DFT-r2SCAN run on hexagonal potassium ytterbium selenide (KYbSe2) (#194) (remark: 4f levels left out) finished: computed direct gap E_g,dir = 3.222 eV